Calculated properties

## MgO in Fm-3m, Li on Mg's site next to Sc on Mg's site, charge +1, spin 1/2, about Cs symmetry, nucleus: Sc with 6 O at 2.06 to 2.13 Å, part of the defect, 3.6 Å from the atom with the most spin
DD-PBE0 on HSE06 geometries results
remark: not checked against measurements; HSE06, which gave the structure, may spread the hole too far
quadrupole coupling eQVzz/h of ⁴⁵Sc: 2.94 MHz

## 4H-silicon carbide in P6$_3$mc, F–Sc defect pair (F$_\text{i}$–Sc$_\text{Si}$), 4H polytype, charge -1, spin 1/2, on the quasi-cubic site of Si, about C1 symmetry, nucleus: Sc with 1 F at 2.11 Å and 4 C at 2.11 to 2.26 Å, part of the defect, 2.26 Å from the atom with the most spin
DD-PBE0 on HSE06 geometries results
remark: not checked against measurements; this charge is never the stable one
quadrupole coupling eQVzz/h of ⁴⁵Sc: 17.3 MHz

## HfO2 in Pca21, Sc on Hf's site next to interstitial H, charge -1, spin 1/2, about C1 symmetry, nucleus: Sc with 7 O at 2.11 to 2.31 Å and 1 H at 2.39 Å, part of the defect, 2.39 Å from the atom with the most spin
DD-PBE0 on HSE06 geometries results
remark: not checked against measurements; this charge is never the stable one; the electron may be partly the host's own
quadrupole coupling eQVzz/h of ⁴⁵Sc: -9.97 MHz

## wurtzite aluminum nitride, N–Sc defect pair (N$_\text{i}$–Sc$_\text{Al}$), charge +2, spin 1/2, about Cs symmetry, nucleus: Sc with 6 N at 2.00 to 2.34 Å, part of the defect, 2.33 Å from the atom with the most spin
PBEsol on HSE06 geometries results
remark: not checked against measurements
quadrupole coupling eQVzz/h of ⁴⁵Sc: -45.4 MHz

## HfZrO4 in Pc, Sc on Hf's site next to Sc on Hf's site, polar orthorhombic phase, Hf and Zr in alternate (001) planes, charge -1, spin 1/2, about C1 symmetry, nucleus: Sc with 7 O at 2.11 to 2.31 Å, part of the defect, 2.15 Å from the atom with the most spin
HSE06 results
remark: not checked against measurements; this charge is never the stable one; the sign means little, as η is near 1
quadrupole coupling eQVzz/h of ⁴⁵Sc: -8.88 MHz
field-gradient asymmetry η: 0.95

## wurtzite GaN in P63mc, Cd on Ga's site next to Sc on Ga's site, charge 0, spin 1/2, about Cs symmetry, nucleus: Sc with 4 N at 2.04 to 2.07 Å, part of the defect, 5.2 Å from the atom with the most spin
DD-PBE0 on HSE06 geometries results
remark: not checked against measurements
quadrupole coupling eQVzz/h of ⁴⁵Sc: -8.56 MHz